Calculated properties

r2SCAN+rVV10 gives PbOsBr$_6$ (C2/c, No. 15) a band centre from the valence band top (filled shells, Br 4p) of -2.78 eV.
DFT (r2SCAN) gives ScMn5Pt6 (Cmmm) a mean Bader basin volume (Sc) of 9.3 Å³, a mean Bader basin volume (Mn) of 10.5 Å³ and a mean Bader basin volume (Pt) of 20.0 Å³.
r2SCAN+rVV10 predicts that PbS (P6$_3$/m, No. 176) has an electron mass (in the ab plane) of 0.31 m_e and an electron mass (along c) of 3.7 m_e. In the lab, PbS (Fm-3m) shows an electron mass of 0.16 m_e (300 K, n-type, 1-17e17 cm-3, apparent Faraday mass assuming spherical energy surfaces, Faraday rotation).
r2SCAN+rVV10 predicts that La$_8$Sb$_5$Te (I-4, No. 82) has a nearest neighbours (La–Sb) of 3.21 Å and a nearest neighbours (La–Te) of 3.23 Å.
r2SCAN+rVV10 predicts that CsTl$_2$AcCl$_6$ (R3, No. 146) has an electrons per atom (filled shells, Cs 5p) of 6.0, a band centre from the valence band top (filled shells, Cs 5p) of -6.51 eV, an electrons per atom (filled shells, Tl 6s) of 1.9, a band centre from the valence band top (filled shells, Tl 6s) of -2.82 eV, an electrons per atom (filled shells, Tl 6p) of 0.7 and an electrons per atom (filled shells, Ac 6d) of 1.5.
r2SCAN+rVV10 gives Tl$_2$CeAcS$_4$ (P2/m, No. 10) a site moments (Ce) of 1.00 μB.
DFT (r2SCAN) gives LaNiGe$_2$ (Cmmm, No. 65) a mean Bader charge (La) of 1.50 e, a mean Bader charge (Ni) of -0.34 e and a mean Bader charge (Ge) of -0.58 e.
r2SCAN+U predicts that Er$_2$Co(SO$_4$)$_2$(TeO$_3$)$_2$ (P-1, No. 2) has an other spins edge below the valence band top of 0.03 eV and an other spins edge above the conduction band bottom of 0.38 eV.
DFT (r2SCAN) gives RbInMo$_2$O$_8$ (Pnma, No. 62) an electron density of states mass of 10 m_e, an effective density of conduction states at 300 K of 7.9e+20 per cm³, a distance to the next conduction band of 0.00 eV, a hole mass of 7.7 m_e, a hole density of states mass of 11 m_e and an effective density of valence states at 300 K of 9.4e+20 per cm³.
r2SCAN+U gives BiCrO$_3$ (P2$_1$/c, No. 14) a quadrupole coupling size (Cr) of 4.69 MHz and a highest NQR line (Cr) of 2.42 MHz.
DFT (r2SCAN) predicts that CrZn$_5$ (Cmmm, No. 65) has an energy of formation of 0.00 eV/atom.
r2SCAN+U gives BaGa2UBr8 (P2/m) an effective density of valence states at 300 K of 4.8e+19 per cm³, a distance to the next valence band of its spin of 0.24 eV and a distance to the valence top of the other spin of 0.07 eV.